DFT results

- Cu6Ca6As3PSb2 (P-6, hexagonal): PET-OMAD-S (machine-learned potential) transverse speed of sound in a polycrystal 2.917 km/s, elastic Debye temperature 360.9 K
- BSe (P-3m1, trigonal): HSEsol theoretical smallest direct gap 4.109 eV, hole mass (harmonic mean over directions) 0.614 m_e